Computed values

| crystal | symmetry | case | functional | remark | result | observed |
|---|---|---|---|---|---|---|
| VPd2NiGe2 | P21/m | (001) surface, 7.2 Å film | PBEsol+DMFT | - | calculated band gap 0.00 eV | - |
| ordered Cd0.5Hg0.5Se0.75Te0.25 | P3m1, #156 | P_Se defect (next to 1 Cd and 3 Hg), substituted fraction x = 1/12 | DFT-r2SCAN | - | lattice constant a 4.396 Å; lattice constant c 14.52 Å; mean distance from the doped site to its 4 nearest neighbours 2.475 Å; change in volume per atom -1.225 % | - |
| Nb2CoAl3 (10-10) | P6_3/mmc, #194 | 4.4 Å slab | WC | - | work function 3.72 eV | - |
| Zr5AlSb3 | P6_3/mcm, #193 | Hg_Al defect, substituted fraction x = 1/4 | DFT-HSE06 | - | substitution energy 0.54 eV | - |
| strontium orthogermanate (010) | Fddd, #70 | 13.0 Å slab | DFT-PBEsol | - | calculated smallest direct gap 2.706 eV | - |
| Ca3Pd2Ga3Ge (10-10) | P-62m, #189 | 12.6 Å slab | DFT (LDA) | - | work function 2.56 eV | - |
| La3NiAl5 | P-62m | Sn substituting for Al (6-fold site), 10% Sn | v2-sregTM | - | density of states within about 0.4 eV of the Fermi level 0.627 states/eV per atom | - |
| TiHf2TaSe8 | P2/m, #10 | - | r²SCAN+D3(BJ) | - | density of states within about 0.4 eV of the Fermi level 0.339 states/eV per atom | - |
| TaNbC | P3m1 | neutral Ta vacancy, 27-atom cell, from the pure elements | PET-OMat-S (machine-learned potential) | - | defect formation energy 4.30 eV | - |
| chalcopyrite ZnSnP2 | I-42d | - | SCAN | - | calculated widest gap near the Fermi level 1.171 eV; calculated gap between filled and empty levels 1.171 eV | band gap = 1.45 eV (chalcopyrite) |
| GaBP2 | P-4m2 | neutral Kr interstitial, 32-atom cell | DFT (LDA) | - | calculated widest gap near the Fermi level 0.372 eV; calculated gap between filled and empty levels 0.372 eV | - |
| D019 WCo3 | P63/mmc | Re substituting for W, 1 in 6 | PBEsol+DMFT | - | largest lasting moment of a d shell in the paramagnet 0.225 μB; largest instantaneous moment of a d shell 1.460 μB | - |
| TiAgF6 | P-1, #2 | neutral Ag_i defect, 32-atom supercell | DFT (LDA) | - | net spin moment of the cell 1.076 μB; largest spin moment on one atom 0.510 μB | - |
| indium orthoniobate | P2/c, #13 | Ir_Nb defect, substituted fraction x = 1/4 | r²SCAN+D3(BJ)-ATM | - | net spin moment of the cell 2 μB; largest spin moment on one atom 0.922 μB | - |
| V2GaC | R3m, #160 | - | DFT-PBEsol | - | lowest optical phonon at the zone centre (negative if imaginary) 123.8 cm⁻¹ | - |
| Ba3Sc2WO9 | P-3m1, #164 | - | DSH | - | calculated widest gap near the Fermi level 4.909 eV; calculated gap between filled and empty levels 4.909 eV | - |
| ordered In0.6Al0.4As0.2Sb0.8 | Imm2, #44 | neutral V_Al defect (next to 2 As and 2 Sb), 30-atom supercell | DFT-r2SCAN | doubtful: the moment doesn't fit the electron count, so bands are partly filled on this k-mesh | net spin moment of the cell 1.138 μB; largest spin moment on one atom 0.202 μB | - |
| ordered In0.8Ga0.2P0.4As0.6 (100) | C2, #5 | 9.3 Å slab | PET-MAD-S 1.6 (machine-learned potential) | - | surface energy 0.94 J/m² | - |
| La2Ir2Pt2P3 | I-4m2, #119 | neutral V_Pt defect, 36-atom supercell | BEEF-vdW | - | density of states within about 0.4 eV of the Fermi level 0.392 states/eV per atom | - |
| Mo3Zn2N (001) | P4_132, #213 | 6.7 Å slab | DFT-r2SCAN | - | work function 4.26 eV | - |
| ordered Mg0.25Hg0.5Zn0.25S | R3m, #160 | Au_Zn defect, substituted fraction x = 1/4 | BEEF-vdW | doubtful: the moment doesn't fit the electron count, so bands are partly filled on this k-mesh | net spin moment of the cell 0.558 μB; largest spin moment on one atom 0.140 μB | - |
| tetragonal strontium molybdate(VI) | - | Y_Mo defect, 12.5% Y doping | DFT-r2SCAN | - | calculated widest gap near the Fermi level 2.609 eV; calculated gap between filled and empty levels 0.551 eV | - |
| Zr3Ga5 | Cmcm, #63 | Hg_Ga defect (site 1 of 3), substituted fraction x = 1/20 | DFT-PBEsol | - | substitution energy 0.89 eV | - |
| gold | Im-3m, #229 | Zn_Au defect, substituted fraction x = 1/54 | DFT-r2SCAN | - | lattice constant a 3.272 Å; mean distance from the doped site to its 8 nearest neighbours 2.734 Å; change in volume per atom -0.476 % | - |